Calculated properties

Li2SrSiS4 (I-42m) by DFT (r2SCAN) -> formation energy -1.6 eV/atom